Simulation summary

formula; system; theory; remark; static dielectric constant in the c-plane, strain-clamped; static dielectric constant along c at fixed strain
w-Ga0.75Sc0.25N:Gd with Gd at 16.7% of cation sites; fully relaxed Ga28Sc12Gd8N48 supercell, one special quasi-random structure; HSE06; not checked against measurements; 11.22; 14.92